Simulation summary

Compound	Space group	Case	lab value	Method	Result
Al₂SeS₂	I4₁md	-	-	r2SCAN+rVV10	minimum optical phonon frequency at q = 0 67 cm⁻¹; highest Γ-point phonon frequency including LO–TO splitting 528 cm⁻¹; average frequency ω_avg of the polar lattice vibrations 171 cm⁻¹
SnSr₆O₈	Fm3̄m	-	-	HSE06	double refraction at 193 nm calculated from HSE06 hybrid-functional bands 0.000; index of refraction at λ = 193 nm (HSE06) 2.02
AsHS2	Pna21	(100) surface	-	r²SCAN	surface energy per unit area 0.06 J m⁻²
Zn₅Dy(112̄0) slab	P6/mmm	-	-	r²SCAN	work function 4.26 eV
double perovskite strontium aluminum niobate	-	-	-	r2SCAN+rVV10	G-modulus 120 GPa; Young modulus 297 GPa
MoLu₂O₆	C2/c	-	-	r²SCAN	computed energy gap 2.05 eV
ε-dititanium nitride	-	-	density = 4.91 g/cm³ (X-ray density)	r²SCAN	theoretical density 4.95 g cm⁻³; decomposition energy ΔEd (compound minus competing phases) -52 meV/atom; energy of cohesion 6.18 eV per atom; density of states at the Fermi energy 0.45 per eV per atom
RuNi₆Ca₃B₂	R3̄m	-	-	r²SCAN	B0 122 GPa
Hg₂Y₄CaTe₂(100) slab	Cmce	-	-	r2SCAN+rVV10	valence band maximum below the vacuum level 3.63 eV
GaInZnTe₄	I4̄	-	-	HSE06	E_form -0.50 eV per atom
AgTaWO6	Ima2	-	-	r2SCAN+rVV10 with the gap of HSE06, with independent particles	film k at 633 nm 0.00; optical constant n of the film at a wavelength of 633 nm 2.14
Cu₂ThP₂	P3̄m1	-	-	HSE06	computed smallest direct gap 1.10 eV; computed SOC-corrected band gap 0.52 eV; theoretical density 7.67 g cm⁻³; decomposition energy ΔEd (compound minus competing phases) -60 meV/atom